First-principles data

Within vdW-DF-C09, the (110) surface of MgRhPdZn [F-43m] (6.4 Å film) (remark: doubtful: it includes the strain energy of another functional's geometry) is found to have a γ_surf of 2.0 J/m².

Within SevenNet-l3i5 (machine-learned potential), a (11-20)-oriented surface of rhombohedral CdHgO2 [R-3m] (5.2 Å film) is found to have a γ_surf of 0.4 J/m².

Within r2SCAN meta-GGA, the (001) surface of ZrCuSi [Pnma] (3.6 Å film) is found to have a γ_surf of 2.1 J/m².

Within DFT (PBEsol), a (100)-oriented surface of orthorhombic Au2SnBi [Pmmn] (11.0 Å film) is found to have a γ_surf of 0.7 J/m².